Computed values

PBEsol+DMFT run on Y2MnPt3Si4 (P-4m2), Mg substituting for Mn, 1 in 4 finished: largest lasting moment of a d shell in the paramagnet = 3.116 μB, largest instantaneous moment of a d shell = 3.361 μB
PBEsol+DMFT run on SrFe₂PAs (I4mm, tetragonal), neutral Sr vacancy, supercell of 25 atoms finished: largest lasting moment of a d shell in the paramagnet = 0.341 μB, largest instantaneous moment of a d shell = 1.766 μB